Task: estimate the transition-state theory on RPBE//r2SCAN+rVV10 result for the reaction SiHCl3(g) → SiHCl2* + Cl* (dissociative adsorption; the two halves go to the two atoms of one dimer) at whichever two nearby dimer atoms give the lowest path (bare Si and bare Si) on 2×1-reconstructed clean Si(001) surface at −3.0% biaxial in-plane strain (A = 2.22 nm² per surface cell) (remark: r2SCAN+rVV10 missed its lab check on barriers).
Answer: log10 of the rate of crossing the barrier in s⁻¹ (from the gas at 1 Torr, per free site, 400 °C) -3.0, log10 of the rate of crossing the barrier in s⁻¹ (from the gas at 1 Torr, per free site, 600 °C) -2.0, log10 of the rate of crossing the barrier in s⁻¹ (from the gas at 1 Torr, per free site, 800 °C) -1.3 and log10 of the rate of crossing the barrier in s⁻¹ (from the gas at 1 Torr, per free site, 1000 °C) -0.9

Task: estimate the transition-state theory on r2SCAN+rVV10 result for the reaction O-SiMe2(NMe2)* + N2O → O-SiMe(NMe2)(OMe)* + N2 (oxidant's insertion; following O-H* + SiMe2(NMe2)2 → O-SiMe2(NMe2)* + HNMe2; the grafted Si is bonded to one O of the surface) on α-cristobalite SiO2(101) with 4.9 single silanols per nm² (1.63 nm² cell) (remark: not checked against measurements).
Answer: log10 of the rate of crossing the barrier in s⁻¹ (from the gas at 1 Torr, per free site, 100 °C) -29.2, log10 of the rate of crossing the barrier in s⁻¹ (from the gas at 1 Torr, per free site, 200 °C) -22.4, log10 of the rate of crossing the barrier in s⁻¹ (from the gas at 1 Torr, per free site, 300 °C) -18.0, log10 of the rate of crossing the barrier in s⁻¹ (from the gas at 1 Torr, per free site, 400 °C) -14.9, log10 of the rate constant of crossing the barrier in s⁻¹ (from the adsorbed state, 100 °C) -23.0 and log10 of the rate constant of crossing the barrier in s⁻¹ (from the adsorbed state, 200 °C) -15.6